[B3LYP-D4/C-PCM with no outer waters] [Y(HSO4)(H2O)8]²⁺ in aqueous solution, tricapped trigonal prismatic, singlet, ligand bound by 1 sulfuryl O, protonated at sulfuryl O; ligand, in any protonation state: sulfate: bond length Y–O(sulfuryl) = 2.454 Å, minimum Y–O(H2O) bond distance = 2.401 Å, largest Y–Ow bond distance = 2.527 Å